Cu4MgNb2Te8 (C222) (temperature: 600, bands: hse06, carriers: holes, doping: 19) was studied in perturbation theory (r2SCAN), where its high-frequency dielectric constant used as input to AMSET equals 7.5.
ZnBe4Te5 (R3m) was studied in r²SCAN, where its volume per atom equals 23.8 Å^3/atom.
Mg5Pd5Sb (P3m1) was studied in the RPA on formation and cohesion (on r2SCAN's orbitals), where its RPA formation energy equals -0.72 eV atom⁻¹ and its RPA cohesive energy equals 3.21 eV atom⁻¹.
The (110) surface plane of NbMoSi4 (P4/mmm) was studied in r²SCAN, where its specific surface energy equals 2.14 J/m^2.
Within r2SCAN+rVV10, Pb3MgS4 (I4/mmm) is found to have a ΔE_f of -0.85 eV atom⁻¹.
Within HSE, CoBO3 (Pbca) is found to have a calculated direct gap E_g^dir of 3.75 eV.
Within r2SCAN+rVV10, TmRhZrRuTe2 (R3m) (remark: 4f moments left out) is found to have a net magnetic moment μ of 0.00 μB/atom.
Ra2CaWO6 (Fm-3m) was studied in r2SCAN+U, where its net magnetic moment μ equals 0.00 μB/atom.
MgZnSiO4 (Imma) (temperature: 300, grain: 20, mass of: Zn, mass: 24.3) was studied in Boltzmann equation in PET-MAD, on a structure that the potential relaxed and DFT didn't, with Zn's mass set to 24.3, where its direction-averaged κ_L (20 nm grains, 300 K, MLIP phonon BTE, one element's mass altered) equals 7.52 W/(m K).
Ba4As3 (I-43d) was studied in LDA, where its net magnetic moment μ equals 0.00 μB/atom.
CsPbSb (P3m1) (temperature: 600, bands: hse06, carriers: holes, doping: 19) was studied in strained cells' stresses (r2SCAN+rVV10), where its longitudinal elastic modulus (AMSET input) equals 36 GPa.
Within r²SCAN, Ti2NbPt3Al2Ge (Imm2) is found to have a ΔE_f of -0.87 eV atom⁻¹.
Within HSE, PbTh3O8 (P4/nbm) is found to have a calculated energy band gap of 3.64 eV.
Within r2SCAN+rVV10, Rb2Li2Mg3H3F7 (Immm) is found to have a ΔE_f of -2.57 eV atom⁻¹.
Within r²SCAN, SbO2 (diantimony tetroxide) (P42/mnm) is found to have a ΔE_f of -1.21 eV atom⁻¹. As measured, Sb2O4 (phase not stated) has a formation enthalpy of -209.8 kcal/mol, or -1.516 eV/atom (calorimetry).
Within r²SCAN, Bi2Ge3Te6 (R-3m) is found to have an optical dielectric constant of 39.13.
NiFe2Al2Te3 (P-3m1) was studied in r²SCAN, where its volume per atom equals 23.3 Å^3/atom.
Mg4Cu4InSn3 (P-43m) was studied in r²SCAN, where its lowest principal plasma energy equals 5.75 eV, its second-highest principal plasma energy divided by the highest equals 1, its solar absorptance of a flat surface equals 28 %, its T_vis (daylight, 10 nm thick film) equals 70 %, its LSPR quality factor −ε′/ε″ (λ = 633 nm) equals 2.27 and its spectral reflectance at 633 nm equals 75 %.
Within Boltzmann equation in PET-MAD, on a structure that the potential relaxed and DFT didn't, BaLaAlO4 (P212121) (temperature: 600) is found to have a mean lattice thermal conductivity κ_L at 600 K (BTE, machine learning potential) of 1.27 W/(m K), a MLIP-BTE lattice thermal conductivity κ_L in the best-conducting direction at 600 K of 1.34 W/(m K), a Boltzmann-transport lattice thermal conductivity κ_l along the poorest-conducting direction at 600 K from a machine-learned force field of 1.18 W/(m K), a ratio of κ_L along the most conductive direction to that along the least conductive at 600 K (Boltzmann transport, ML interatomic potential) of 1.14, an average isotopically pure lattice thermal conductivity at 600 K (BTE, machine-learning potential) of 1.27 W/(m K) and a mean frequency-normalised phonon linewidth at 600 K from MLIP-based Boltzmann transport of 5.57 %.
ZnCoS2 (R3m) was studied in HSE, where its calculated energy band gap equals 2.73 eV.
C2H6B2F2 (P-1) was studied in r2SCAN+D4, where its volumetric mass density equals 1.29 g/cm³ and its signed distance to the hull of all other phases (positive above) equals 131 meV per atom.
Within Boltzmann equation in PET-MAD, on a structure that the potential relaxed and DFT didn't, Ba3Al6Ge2O16 (P1) (temperature: 300) is found to have an off-diagonal fraction κ_OD/κ_L at 300 K (phonon Boltzmann transport, MLFF) of 40.32 %, a four-phonon scattering fraction for heat-carrying phonons at 300 K (BTE, MLIP) of 12.6 %, a Λ_50 at 300 K (phonon BTE, MLIP) of 3.1 nm, a 300 K lattice thermal conductivity (LTC) along a from the Peierls–Boltzmann equation using a machine-learned potential of 1.37 W/(m K), a b-axis lattice thermal conductivity at 300 K (machine-learned interatomic potential, phonon BTE) of 1.23 W/(m K) and a MLIP-based BTE lattice thermal conductivity along c at 300 K of 2.02 W/(m K).
C10H8B2F2 (P-1) was studied in r2SCAN+D4, where its compression modulus equals 9 GPa.
KZnP (P63/mmc) (temperature: 300) was studied in r2SCAN+rVV10, where its c-axis phonon thermal conductivity κ_ph at T = 300 K (Boltzmann transport equation, r²SCAN meta-GGA) equals 3.01 W/(m K).